Simulation summary

Cu2NiFe in R3m; HSE; calculated band-gap energy: 0.00 eV
Al2RaS4 in Cccm; r2SCAN+rVV10; calculated SOC-corrected minimum direct gap: 4.11 eV
Rh3ScGe2 in P6_3/mmc; r²SCAN; real part of the dielectric function at 633 nm: 2.3; imaginary dielectric function ε2(633 nm): 16
Sn2AgKI6 in R3; r2SCAN+rVV10; Sn–I nearest-neighbor distance: 3.03 Å; Ag–I nearest-neighbor distance: 3.05 Å; K–I nearest-neighbor distance: 3.39 Å